Computed values

* Ag<sub>3</sub>SbTe<sub>4</sub> (space group C2/m): r2SCAN DOS within ~0.4 eV of E<sub>F</sub> 0.416 states/eV per atom
* U<sub>2</sub>PN<sub>2</sub> (space group P-3m1), Se-on-P substitution, substituted fraction x = 1/6: HSE06 (remark: doubtful: the cells may be in different spin or electronic states, so their differences needn't come from the stated change) DOS within ~0.4 eV of E<sub>F</sub> 0.121 states/eV per atom
* Cu<sub>3</sub>AsS<sub>4</sub> (space group P-43m), neutral K at an interstitial site, 32-atom supercell: BEEF-vdW DOS within ~0.4 eV of E<sub>F</sub> 0.392 states/eV per atom
* Sr<sub>6</sub>ZnIn (space group C2/m), neutral H at an interstitial site, 32-atom supercell: BEEF-vdW (remark: doubtful: the average over energy may be far from the value at the Fermi level itself, and can even change the other way) DOS within ~0.4 eV of E<sub>F</sub> 0.929 states/eV per atom